Simulation summary

compound, space group, system, theory, remark, result
zirconium (Zr), #194, "H–vacancy complex, vacancies in thermal equilibrium, H2 partial pressure of 1 bar, neglecting compound formation", r2SCAN+rVV10 on rescaled r2SCAN geometries, not checked against measurements, "log₁₀ c_eq (dissolved H atoms per host atom, T = 100 °C) -23.4; log₁₀ c_eq (dissolved H atoms per host atom, T = 400 °C) -14.1; log₁₀ c_eq (dissolved H atoms per host atom, T = 800 °C) -9.8"
copper (Cu), #225, "H–vacancy complex, vacancies in thermal equilibrium, H2 partial pressure of 1 bar, neglecting compound formation", RPBE on rescaled r2SCAN geometries, not checked against measurements, "log₁₀ c_eq (dissolved H atoms per host atom, T = 100 °C) -19.8; log₁₀ c_eq (dissolved H atoms per host atom, T = 400 °C) -12.1; log₁₀ c_eq (dissolved H atoms per host atom, T = 800 °C) -8.5"
ruthenia (RuO2), #136, "point defect H_{i}, H2 partial pressure of 1 bar, provided no compound precipitates", DFT-r2SCAN, "not checked against measurements; run without spin, though r2SCAN would give the crystal moments; beyond the dilute limit, so only a formal value", "log₁₀ c_eq (dissolved H atoms per host atom, T = 100 °C) -1.7"
MoC, P-6m2, "interstitial H, under 1 bar of H2, if no compound forms", RPBE on rescaled r2SCAN geometries, not checked against measurements, "log₁₀ c_eq (dissolved H atoms per host atom, T = 100 °C) -15.1; log₁₀ c_eq (dissolved H atoms per host atom, T = 400 °C) -10.0; log₁₀ c_eq (dissolved H atoms per host atom, T = 800 °C) -7.7"
aluminium (Al), #225, "point defect H_{i}, H2 partial pressure of 1 bar, provided no compound precipitates", DFT-r2SCAN, -, "log₁₀ c_eq (dissolved H atoms per host atom, T = 100 °C) -14.3; log₁₀ c_eq (dissolved H atoms per host atom, T = 400 °C) -9.2; log₁₀ c_eq (dissolved H atoms per host atom, T = 800 °C) -6.8"
W, Pm-3n, "H trapped at a vacancy, the lowest of the inequivalent W sites, vacancies in equilibrium, under 1 bar of H2, if no compound forms", PBEsol on rescaled r2SCAN geometries, not checked against measurements, "log₁₀ c_eq (dissolved H atoms per host atom, T = 100 °C) -46.3; log₁₀ c_eq (dissolved H atoms per host atom, T = 400 °C) -26.9; log₁₀ c_eq (dissolved H atoms per host atom, T = 800 °C) -17.8"
Co, P63/mmc, "interstitial H, ferromagnetic, under 1 bar of H2, if no compound forms", PBEsol on rescaled RPBE geometries, -, "log₁₀ c_eq (dissolved H atoms per host atom, T = 400 °C) -2.3; log₁₀ c_eq (dissolved H atoms per host atom, T = 800 °C) -2.7"
gold dialuminide (AuAl2), #225, "point defect H_{i}, H2 partial pressure of 1 bar, provided no compound precipitates", PBEsol on rescaled r2SCAN geometries, not checked against measurements, "log₁₀ c_eq (dissolved H atoms per host atom, T = 100 °C) -14.9; log₁₀ c_eq (dissolved H atoms per host atom, T = 400 °C) -9.3; log₁₀ c_eq (dissolved H atoms per host atom, T = 800 °C) -6.6"
Nb, Im-3m, "H trapped at a vacancy, vacancies in equilibrium, under 1 bar of H2, if no compound forms", r2SCAN+rVV10 on rescaled r2SCAN geometries, not checked against measurements, "log₁₀ c_eq (dissolved H atoms per host atom, T = 100 °C) -30.5; log₁₀ c_eq (dissolved H atoms per host atom, T = 400 °C) -18.0; log₁₀ c_eq (dissolved H atoms per host atom, T = 800 °C) -12.1"
Ti2CN, #141, "point defect H_{i}, H2 partial pressure of 1 bar, provided no compound precipitates", r2SCAN+rVV10 on rescaled r2SCAN geometries, not checked against measurements, "log₁₀ c_eq (dissolved H atoms per host atom, T = 100 °C) -26.8; log₁₀ c_eq (dissolved H atoms per host atom, T = 400 °C) -16.4; log₁₀ c_eq (dissolved H atoms per host atom, T = 800 °C) -11.6"
divanadium nitride (V2N), #162, "point defect H_{i}, H2 partial pressure of 1 bar, provided no compound precipitates", PBEsol on rescaled r2SCAN geometries, "not checked against measurements; beyond the dilute limit, so only a formal value", "log₁₀ c_eq (dissolved H atoms per host atom, T = 100 °C) -0.4"
osmium (Os), #194, "H–vacancy complex, vacancies in thermal equilibrium, H2 partial pressure of 1 bar, neglecting compound formation", DFT-r2SCAN, not checked against measurements, "log₁₀ c_eq (dissolved H atoms per host atom, T = 100 °C) -47.7; log₁₀ c_eq (dissolved H atoms per host atom, T = 400 °C) -27.8; log₁₀ c_eq (dissolved H atoms per host atom, T = 800 °C) -18.6"
niobium(III) nitride (NbN), #187, "point defect H_{i}, H2 partial pressure of 1 bar, provided no compound precipitates", r2SCAN+rVV10 on rescaled r2SCAN geometries, not checked against measurements, "log₁₀ c_eq (dissolved H atoms per host atom, T = 100 °C) -13.4; log₁₀ c_eq (dissolved H atoms per host atom, T = 400 °C) -9.1; log₁₀ c_eq (dissolved H atoms per host atom, T = 800 °C) -7.2"
vanadium(IV) carbide (VC), #225, "point defect H_{i}, H2 partial pressure of 1 bar, provided no compound precipitates", DFT-r2SCAN, "not checked against measurements; run without spin, though r2SCAN would give the crystal moments", "log₁₀ c_eq (dissolved H atoms per host atom, T = 100 °C) -26.8; log₁₀ c_eq (dissolved H atoms per host atom, T = 400 °C) -16.2; log₁₀ c_eq (dissolved H atoms per host atom, T = 800 °C) -11.3"
Mo3Al, #223, "point defect H_{i}, H2 partial pressure of 1 bar, provided no compound precipitates", PBEsol on rescaled r2SCAN geometries, not checked against measurements, "log₁₀ c_eq (dissolved H atoms per host atom, T = 100 °C) -7.7; log₁₀ c_eq (dissolved H atoms per host atom, T = 400 °C) -5.7; log₁₀ c_eq (dissolved H atoms per host atom, T = 800 °C) -4.7"
HfN, Fm-3m, "interstitial H, under 1 bar of H2, if no compound forms", PBEsol on rescaled r2SCAN geometries, not checked against measurements, "log₁₀ c_eq (dissolved H atoms per host atom, T = 100 °C) -23.7; log₁₀ c_eq (dissolved H atoms per host atom, T = 400 °C) -14.8; log₁₀ c_eq (dissolved H atoms per host atom, T = 800 °C) -10.7"
tungsten monocarbide (WC), #187, "point defect H_{i}, H2 partial pressure of 1 bar, provided no compound precipitates", r2SCAN+rVV10 on rescaled r2SCAN geometries, not checked against measurements, "log₁₀ c_eq (dissolved H atoms per host atom, T = 100 °C) -12.6; log₁₀ c_eq (dissolved H atoms per host atom, T = 400 °C) -8.7; log₁₀ c_eq (dissolved H atoms per host atom, T = 800 °C) -6.8"
rhenium (Re), #194, "H–vacancy complex, vacancies in thermal equilibrium, H2 partial pressure of 1 bar, neglecting compound formation", DFT-r2SCAN, not checked against measurements, "log₁₀ c_eq (dissolved H atoms per host atom, T = 100 °C) -42.6; log₁₀ c_eq (dissolved H atoms per host atom, T = 400 °C) -25.0; log₁₀ c_eq (dissolved H atoms per host atom, T = 800 °C) -16.9"
titanium monoaluminide (TiAl), #123, "point defect H_{i}, H2 partial pressure of 1 bar, provided no compound precipitates", RPBE on rescaled r2SCAN geometries, "not checked against measurements; run without spin, though r2SCAN would give the crystal moments", "log₁₀ c_eq (dissolved H atoms per host atom, T = 100 °C) -4.6; log₁₀ c_eq (dissolved H atoms per host atom, T = 400 °C) -4.2; log₁₀ c_eq (dissolved H atoms per host atom, T = 800 °C) -3.9"
metallic silver (Ag), #225, "point defect H_{i}, H2 partial pressure of 1 bar, provided no compound precipitates", PBEsol on rescaled r2SCAN geometries, -, "log₁₀ c_eq (dissolved H atoms per host atom, T = 100 °C) -7.5; log₁₀ c_eq (dissolved H atoms per host atom, T = 400 °C) -5.4; log₁₀ c_eq (dissolved H atoms per host atom, T = 800 °C) -4.3"
elemental rhodium (Rh), #225, "H–vacancy complex, vacancies in thermal equilibrium, H2 partial pressure of 1 bar, neglecting compound formation", DFT-r2SCAN, not checked against measurements, "log₁₀ c_eq (dissolved H atoms per host atom, T = 100 °C) -23.8; log₁₀ c_eq (dissolved H atoms per host atom, T = 400 °C) -14.3; log₁₀ c_eq (dissolved H atoms per host atom, T = 800 °C) -9.9"
trinickel silicide (Ni3Si), #221, "point defect H_{i}, H2 partial pressure of 1 bar, provided no compound precipitates", DFT-r2SCAN, not checked against measurements, "log₁₀ c_eq (dissolved H atoms per host atom, T = 100 °C) -2.5; log₁₀ c_eq (dissolved H atoms per host atom, T = 400 °C) -3.2; log₁₀ c_eq (dissolved H atoms per host atom, T = 800 °C) -3.5"
nickel monoaluminide (NiAl), #221, "point defect H_{i}, H2 partial pressure of 1 bar, provided no compound precipitates", RPBE on rescaled r2SCAN geometries, not checked against measurements, "log₁₀ c_eq (dissolved H atoms per host atom, T = 100 °C) -14.6; log₁₀ c_eq (dissolved H atoms per host atom, T = 400 °C) -9.5; log₁₀ c_eq (dissolved H atoms per host atom, T = 800 °C) -7.1"
TiAlN2, I41/amd, "interstitial H, under 1 bar of H2, if no compound forms", RPBE on rescaled r2SCAN geometries, not checked against measurements, "log₁₀ c_eq (dissolved H atoms per host atom, T = 100 °C) -38.5; log₁₀ c_eq (dissolved H atoms per host atom, T = 400 °C) -22.8; log₁₀ c_eq (dissolved H atoms per host atom, T = 800 °C) -15.5"